First-principles data

InAlSeS2 (Cmc21) / r2SCAN and r2SCAN+rVV10 (remark: signs depend on the cell's orientation) / clamped-ion electro-optic coefficient r<sub>23</sub>: -0.51 pm/V / clamped-ion electro-optic coefficient r<sub>33</sub>: -1.01 pm/V / clamped-ion electro-optic coefficient r<sub>13</sub>: -0.94 pm/V / clamped-ion electro-optic coefficient r<sub>42</sub>: -0.43 pm/V / clamped-ion electro-optic coefficient r<sub>51</sub>: -0.94 pm/V